[r2SCAN+SOC] AlTaTi2C2 in #164, P substituting for C (P_C) (next to 3 Ta and 3 Ti), 1 in every 16 substituted: near-Fermi-level density of states (DOS, window half-width ≈ 0.4 eV) = 0.327 states/eV per atom
[hybrid DFT (HSE06)] Sc4Sb3Se in #25, Te substituting for Se (Te_Se), 1 in every 4 substituted: ΔE_sub = 0.6 eV
[DFT (PBEsol)] GaLa5Te8 in #82, neutral vacancy on the La sublattice (V_La) (site 1 of 2), supercell size: 28 atoms: mean outward NN displacement Δr around the defect = -0.030 angstrom, maximum change in position of a host atom = 0.452 angstrom
[DFT (PBEsol)] GaNiYb in #62, (001) facet, t_film = 11.0 Å: work function Φ = 2.9 eV
[DFT (PBEsol)] Mn2La3Sb3O14 in #166, Sn substituting for Sb (Sn_Sb), 1 in every 6 substituted: net spin magnetisation per cell = 19 μ_B, largest atomic spin magnetic moment = 4.115 μ_B
[DFT (PBEsol)] NiPtCoFe3 in #99, (110) facet, t_film = 7.5 Å: γ_surf = 2.5 J m⁻²
[MACE-MPA-0 (machine-learned potential)] Ni16RhIrTa4 in #2: S-wave velocity of the polycrystalline material = 2.726 km s⁻¹, Debye temperature from elastic wave velocities = 392.8 K
[hybrid DFT (HSE06)] ZnSc3O in #176, N substituting for O (N_O), 1 in every 6 substituted: near-Fermi-level density of states (DOS, window half-width ≈ 0.4 eV) = 0.616 states/eV per atom
[hybrid DFT (HSE06)] Ga2MnCr3 in #99, Ge substituting for Ga (Ge_Ga) (next to 6 Cr, 4 Ga and 4 Mn), 1 in every 8 substituted (remark: doubtful: it includes the strain energy of another functional's geometry): ΔE_sub = 0.3 eV
[DFT (r2SCAN)] FeCrNa6Si2C2O14 in #6 (remark: not the ground state): theoretical band gap = 1.4 eV
[hybrid DFT (HSE06)] ZnAg2AsS4 in #82, neutral vacancy on the Ag sublattice (V_Ag) (site 1 of 2), 32-atom supercell, referenced to the pure elements (remark: doubtful: it includes the strain energy of another functional's geometry): defect formation enthalpy ΔH_f = 0.1 eV
[hybrid DFT (HSE06)] Sn2InPt3La3 in #38: near-Fermi-level density of states (DOS, window half-width ≈ 0.4 eV) = 0.314 states/eV per atom